## Si (elemental silicon) (Fd-3m), constant hydrostatic P = −2 GPa, tension ∥ [100], other σ_ij relaxed, σ and ε referenced to the state under P alone
DFT (r2SCAN) results
shortest Si-Si distance (among the unstrained crystal's neighbours, at the highest stress): 2.56 Å
longest Si-Si distance (among the unstrained crystal's neighbours, at the highest stress): 2.56 Å